Calculated properties

1. a-Zr0.7Sr0.3OxNy (N/(N+O) = 0.2): r2SCAN (remark: a learned potential made the glass) zero-frequency dielectric constant 21.806